Computed values

Within r²SCAN, a neutral vacant Zn site (VZn) (next to 4 Se) in rhombohedral Zn2Cd3Se4Te (#160) (relative to the pure elements, supercell of 40 atoms) is found to have a formation enthalpy of 3.2 eV.
Within PET-OMat-S (machine-learned potential), a neutral Re-on-Si antisite (6-fold site) in TaReSi (P31m) (27-atom cell, from the pure elements) is found to have a formation enthalpy of 2.4 eV.
Neutral interstitial As (As(i)) in trigonal BaSbAsO6 (#149) (relative to the pure elements, supercell of 27 atoms) was studied in GGA-PBEsol, where its formation enthalpy equals 3.6 eV.
Within SevenNet-l3i5 (machine-learned potential), neutral Cu on the In site (CuIn) in orthorhombic AlInCu2O4 (#51) (relative to the pure elements, supercell of 32 atoms) is found to have a formation enthalpy of 2.3 eV.
A neutral vacant Hf site (VHf) in orthorhombic TaHf2Ge6 (#21) (relative to the pure elements, supercell of 36 atoms) was studied in r²SCAN, where its formation enthalpy equals 3.6 eV.
Within HSE, a neutral vacant Ga site (VGa) (5-fold site) in orthorhombic Ga3Pt4Sr2As (#21) (relative to the pure elements, supercell of 30 atoms) (remark: doubtful: it includes the strain energy of another functional's geometry) is found to have a formation enthalpy of 2.0 eV.
Within r²SCAN, neutral interstitial Br (Br(i)) in monoclinic PdPtBa4Br2 (#10) (relative to the pure elements, supercell of 32 atoms) is found to have a formation enthalpy of -2.3 eV.
Within SevenNet-0 (machine-learned potential), neutral Bi on the Na site (BiNa) (site 1 of 2) in monoclinic InBiNa2Se4 (#10) (relative to the pure elements, supercell of 32 atoms) is found to have a formation enthalpy of 1.5 eV.
Neutral Ir on the Ta site (Ir(Ta)) (site 2 of 4) in monoclinic Ir2VTaGe2 (#6) (relative to the pure elements, supercell of 48 atoms) was studied in SevenNet-l3i5 (machine-learned potential), where its formation enthalpy equals 2.1 eV.
A neutral vacant N site (VN) (next to 6 Y) in rhombohedral GaSc2Y2N5 (#166) (relative to the pure elements, supercell of 30 atoms) was studied in r²SCAN, where its formation enthalpy equals 4.2 eV.
A neutral interstitial C atom (C(i)) in trigonal AuTi6As2 (#157) (relative to the pure elements, supercell of 27 atoms) was studied in r²SCAN-L (remark: doubtful: it includes the strain energy of another functional's geometry), where its formation enthalpy equals 0.8 eV.
Within GGA-PBEsol, a neutral P vacancy (next to 3 Ga and 1 In) in InGa5P6 (P2) (24-atom cell, from the pure elements) is found to have a formation enthalpy of 2.8 eV.
Neutral Mg on the In site (MgIn) (4-fold site) in rhombohedral In4SnMgSe8 (#160) (relative to the pure elements, supercell of 28 atoms) was studied in r²SCAN+SOC (remark: doubtful: it includes the strain energy of another functional's geometry), where its formation enthalpy equals -1.7 eV.
Within GGA-PBEsol, a neutral interstitial O atom (O(i)) in orthorhombic Al2NP (#31) (relative to the pure elements, supercell of 32 atoms) is found to have a formation enthalpy of -2.7 eV.
Within rev-vdW-DF2, a neutral interstitial Li atom (Li(i)) in triclinic Pb4S2SeTe (#2) (relative to the pure elements, supercell of 32 atoms) (remark: doubtful: it includes the strain energy of another functional's geometry) is found to have a formation enthalpy of -0.3 eV.
Within GGA-PBEsol, neutral S on the Ag site (SAg) in monoclinic AgMgKS2 (#13) (relative to the pure elements, supercell of 40 atoms) is found to have a formation enthalpy of 1.1 eV.
A neutral vacant Ga site (VGa) in a sheet of GaBNP (relative to the pure elements, supercell of 32 atoms) was studied in GGA-PBEsol, where its formation enthalpy equals 5.5 eV.
Neutral Zn on the Pt site (ZnPt) (site 3 of 3) in orthorhombic Zn2PdPt5 (#55) (relative to the pure elements, supercell of 32 atoms) was studied in r²SCAN+SOC, where its formation enthalpy equals -0.7 eV.
Within GGA-PBEsol, a neutral vacant La site (VLa) in tetragonal Al4AgAu3La2 (#115) (relative to the pure elements, supercell of 30 atoms) is found to have a formation enthalpy of 4.1 eV.
A neutral vacant Ta site (VTa) (site 1 of 2) in monoclinic TiTa2HfO8 (#8) (relative to the pure elements, supercell of 36 atoms) was studied in SevenNet-0 (machine-learned potential), where its formation enthalpy equals 0.6 eV.
Within TM, a neutral vacant P site (VP) (site 1 of 2) in trigonal In2NP (#156) (relative to the pure elements, supercell of 32 atoms) (remark: doubtful: it includes the strain energy of another functional's geometry) is found to have a formation enthalpy of 1.0 eV.
A neutral vacant Na site (VNa) in hexagonal AlCa3Na3Sb4 (#186) (relative to the pure elements, supercell of 44 atoms) was studied in HSE (remark: doubtful: it includes the strain energy of another functional's geometry), where its formation enthalpy equals 1.8 eV.
Within HSE06+D3(BJ), a neutral vacant Se site (VSe) (site 1 of 5) in trigonal Sn3Zr2S5Se5 (#156) (relative to the pure elements, supercell of 45 atoms) (remark: doubtful: it includes the strain energy of another functional's geometry) is found to have a formation enthalpy of 1.7 eV.
Within r²SCAN, a neutral interstitial H atom (H(i)) in rhombohedral MgK2C2O6 (#166) (relative to the pure elements, supercell of 33 atoms) (remark: doubtful: it includes the strain energy of another functional's geometry) is found to have a formation enthalpy of 2.7 eV.